Calculated properties

ZnTaNbO₆ (space group P2₁2₁2, no. 18) by r2SCAN -> root-mean-square displacement of niobium atoms along a at 298 K 0.058 angstrom, rms displacement of Nb along the b axis at 298 K 0.060 angstrom, root-mean-square displacement of niobium along the c axis at 298 K 0.061 angstrom, root-mean-square displacement of oxygen atoms along a at 298 K 0.074 angstrom, rms displacement of O along the b axis at 298 K 0.077 angstrom, root-mean-square displacement of oxygen along the c axis at 298 K 0.077 angstrom
Sr₃Ir₂As₄ (space group C2/m, no. 12), 193Ir Mössbauer spectroscopy by r2SCAN -> Ir quadrupole splitting 1.20 mm/s, principal EFG component V_zz at the Ir site 7.60 ×10²¹ V/m², iridium electric field gradient (EFG) asymmetry parameter 0.37
Ti6Mn5Ir (space group Immm), 193Ir Mössbauer spectrum by r2SCAN -> Ir quadrupole splitting -0.09 mm/s
rhombohedral InF₃(101̄4) covered by zinc-blende AlSb(110) by r2SCAN+rVV10 with HSE06 band edges -> valence-band edge of the film above that of the substrate 5.85 eV, conduction-band edge of the film above that of the substrate 0.96 eV
FeMo₂O₈(O₂) (space group P1̄, no. 2) by r2SCAN+rVV10 shifted to the HSE06 gap -> refractive index at 589 nm in a direction 39° from the b axis 2.17, n at 589 nm along the indicatrix axis 25° from the crystallographic c axis 2.26, real part of the refractive index at 589 nm with the electric field 45° off the a axis 2.55
Ca₃Cu₂Zn₂As₄ (space group P3̄m1, no. 164) by GW (G0W0 from HSE06) -> calculated lowest direct bandgap 0.94 eV, calculated electronic band gap E_g with SOC included 0.90 eV, calculated minimum direct band gap with spin-orbit coupling 0.90 eV
Mn₂FeRh (space group I4̄m2, no. 119) by r2SCAN+SOC -> iron orbital moment m_orb for S ∥ c 0.060 μB, rhodium orbital moment m_orb for S ∥ c 0.024 μB, Fe orbital moment for magnetization along the a axis 0.068 μB, Rh orbital moment for magnetization along the a axis 0.032 μB
Y₆AuP₂Se₃ (space group C2/m, no. 12), 197Au Mössbauer spectroscopy by r2SCAN -> Au quadrupole splitting 1.93 mm/s, principal EFG component V_zz at the Au site 16.7 ×10²¹ V/m², gold electric field gradient (EFG) asymmetry parameter 0.73
ScGa₇N₈ (space group Cm, no. 8), substitutional zirconium impurity at the scandium site (ZrSc), growth conditions giving the lowest defect formation energy by r2SCAN with HSE06 band edges (remark: further charges may be stable) -> formation energy (E_F = E_g/2) -0.13 eV
ZrCo₂Pt (space group P4/mmm, no. 123) by r2SCAN -> principal EFG component V_zz at the Pt site -13.6 ×10²¹ V/m², platinum electric field gradient (EFG) asymmetry parameter 0.00
Ca6IrSb2 (space group P-62m), 121Sb Mössbauer spectrum by r2SCAN+rVV10 -> eQV_zz(Sb) -0.12 mm/s, principal EFG component V_zz at the Sb site 0.26 ×10²¹ V/m², antimony electric field gradient (EFG) asymmetry parameter 0.00
Bi₃Al₅O₁₂ (space group Ia3̄d, no. 230), substitutional silicon impurity at the aluminum site (SiAl), Wyckoff 24d, x = 0.38, y = 0, z = 0.25, optimal growth conditions for forming this defect by r2SCAN with HSE06 band edges -> formation energy (E_F = E_g/2) 0.89 eV
Ni₈Ir₂Ge (space group C2/m, no. 12) by r2SCAN -> principal EFG component V_zz at the Ir site 2.97 ×10²¹ V/m², iridium electric field gradient (EFG) asymmetry parameter 0.79, magnitude of C_Q(Ir) 58.6 MHz, highest nuclear quadrupole resonance frequency of iridium 32.2 MHz
HfZr₅ (space group Cmmm, no. 65) by r2SCAN -> electron count per formula unit in the interstitial region 0.02
Fr2LiCrCl6 (space group P-3m1) by r2SCAN+SOC -> Cr orbital moment for magnetization along [−0.02 0.02 1] -0.017 μB, Cr orbital moment for magnetization along [110] -0.016 μB
Ca₂YNi₉ (space group R3̄m, no. 166) by r2SCAN+SOC -> MAE density 0.061 MJ/m³, magneto-crystalline anisotropy energy E_MCA 0.0072 meV per magnetic atom
K₃BP₂ (space group C2/c, no. 15), electrons as charge carriers by HSE06+SOC -> largest ratio of power factor to scattering time at 900 K 49 ×10¹⁰ W/(m K² s)
Sc₄Cu₂AuAl (space group R3̄m, no. 166) by r2SCAN -> magnitude of C_Q(Au) 26.6 MHz, highest nuclear quadrupole resonance frequency of gold 13.3 MHz
Ti₂Rh₅Pt (space group Pbam, no. 55) by r2SCAN -> principal EFG component V_zz at the Pt site -7.21 ×10²¹ V/m², platinum electric field gradient (EFG) asymmetry parameter 0.27
monoclinic AlNbO4 (space group C2/m), V on Nb's site, in the growth that favours it most by r2SCAN with HSE06 band edges -> formation energy (E_F = E_g/2) 0.30 eV
YWC2 (space group Pnma) by HSE06+SOC -> S_a (undoped, 300 K) 3 μV/K, S_a (undoped, 600 K) 7 μV/K, S_a (undoped, 900 K) 10 μV/K
AgCd₂AlSe₄ (space group I4̄2m, no. 121) by r2SCAN+rVV10 and r2SCAN -> hole-polaron mass m_pol 1.1 m_e
SrMg₂FeH₈ (space group P3̄m1, no. 164), valence-band holes by HSE06+SOC (remark: The holes are so heavy that they may hop rather than move in bands, which the calculation assumes) -> S at carrier concentration 1e+18 cm⁻³ and T = 900 K 926 μV/K, S at carrier concentration 1e+19 cm⁻³ and T = 900 K 727 μV/K, S at carrier concentration 1e+20 cm⁻³ and T = 900 K 529 μV/K, S at carrier concentration 1e+21 cm⁻³ and T = 900 K 331 μV/K
WO₃ glass, substitutional chromium impurity at the tungsten site (CrW), site-averaged by HSE06 (remark: this method failed its lab check; a learned potential made the glass; the carrier often lies away from the defect) -> (3-/4-) level relative to the valence band maximum 3.52 eV, (3-/4-) level's depth below the conduction band minimum 0.25 eV
FeNi3 (space group Cmmm) by r2SCAN+SOC -> iron orbital moment m_orb for S ∥ c 0.051 μB, orbital moment μ_L of Fe for b-axis magnetisation 0.054 μB
Ba₄NiFe₃O₁₂ (space group R3̄m, no. 166) by r2SCAN -> molecular-field ordering temperature 427 K, Weiss constant θ 415 K
Cs₂RbCu₂Br₆ (space group P1̄, no. 2) by r2SCAN+U+rVV10 -> copper electric field gradient (EFG) asymmetry parameter 0.09
Ba₂AuUS₅ (space group Cmc2₁, no. 36), 197Au Mössbauer spectroscopy by r2SCAN+rVV10 -> Au quadrupole splitting 3.50 mm/s, principal EFG component V_zz at the Au site 30.1 ×10²¹ V/m², gold electric field gradient (EFG) asymmetry parameter 0.77
Cr3N2 (space group R-3c) by r2SCAN+SOC -> Cr orbital moment for magnetization along [110] -0.016 μB, Cr orbital moment for magnetization along [−1 1 0.13] -0.015 μB
AgCdInSe₃ (space group Cm, no. 8) by GW (G0W0 from HSE06) -> calculated energy band gap 1.17 eV
SrAu₂F₈ (space group I4̄, no. 82) by r2SCAN -> √⟨u²⟩ per Cartesian component for Sr at 298 K 0.134 angstrom, √⟨u²⟩ per Cartesian component for Au at 298 K 0.127 angstrom, √⟨u²⟩ per Cartesian component for F at 298 K 0.173 angstrom
ZrTi₂Ir₂In₃ (space group Amm2, no. 38) by r2SCAN -> principal EFG component V_zz at the Ir site 15.9 ×10²¹ V/m², iridium electric field gradient (EFG) asymmetry parameter 0.28, magnitude of C_Q(Ir) 315 MHz, highest nuclear quadrupole resonance frequency of iridium 159 MHz